Computed values

PBEsol gives monoclinic Hf1 O8 Ti2 Zr1 (P2) (1 + 1 superlattice) an average volume per atom of 11 A^3/atom.
r2SCAN predicts that tetragonal Ag1 Cu1 In1 Ni1 (P4/mmm) (1 + 1 superlattice) has an average volume per atom of 15 A^3/atom.